{"formula": "AlNiO3 (aluminum nickel oxide)", "sg": "R3c", "xc": "PBEsol", "ΔH_f [eV per atom]": -1.98}
{"formula": "Mg2Pb3S4Se", "sg": "Imm2", "xc": "PBEsol", "ΔH_f [eV per atom]": -0.67}
{"formula": "V4Si2CN", "sg": "P-3m1", "xc": "HSE06", "ΔH_f [eV per atom]": -0.74}
{"formula": "Ta2Mn2Cr3Ru", "sg": "Pmmm", "xc": "LDA", "remark": "doubtful: it includes the strain energy of another functional's geometry", "ΔH_f [eV per atom]": 0.10}